PET-OMAD-S (machine-learned potential) gives Sc3ZnIn3Si2 (P-62m) a C44 of 40.73 GPa, a Poisson's ratio (Voigt–Reuss–Hill average) of 0.297, a longitudinal wave velocity of the polycrystalline aggregate of 4.808 km/s, a transverse sound velocity vt of the polycrystalline aggregate of 2.583 km/s and a θD from the mean sound velocity of 320.9 K. r²SCAN gives TaIr5 (Cmmm) ((001) biaxial strain, ε = +0.75%) a d_max from Ta to its first coordination shell of 2.768 Å and a strain perpendicular to the (001) plane of -0.622 %.